Simulation summary

When YCrRu (Imma) is calculated with DFT (r2SCAN), the shear modulus is 29 GPa and the Young's modulus is 81 GPa.